amorphous SiOCN with 11% H (modelled as Si40O40N18C10H14), reaction Si-O + HF → Si-F + H-O of one molecule with one Si-O bond, at one 1.62 Å bond picked as typical, with the attacked Si bonded to 3 O and 1 N, and the leaving O to 2 Si at an angle of 120° to the bond, in the product | r2SCAN+rVV10 (remark: the glass is a bond-switching model; the attacked bond doesn't fully break) | Bader charge of the attacked Si: 3.24 e | Bader charge of the leaving O: -1.53 e | Bader charge of the molecule's F: -0.86 e | Bader charge of the transferred H: 0.68 e